r²SCAN predicts that an O atom (bonded to 2 In and 2 Ga; 3.58 Å from the defect) at interstitial H (charge -1; as a hydroxyl; nearest metals Ga at 2.4 Å, Zn at 2.8 Å, In at 2.9 Å, Ga at 3.0 Å and Ga at 3.2 Å) in amorphous InGaZnO4 of low density (5.24 g/cm³) (remark: such values missed their lab check; a learned potential made the glass; it may ionize in a larger cell; metals trap two of the electrons, and in HSE06 such forms are almost never as stable as charge +1; includes a lasting rearrangement of the glass) has a quadrupole coupling C_Q of ¹⁷O of -1.93 MHz and a field-gradient asymmetry η of 0.79.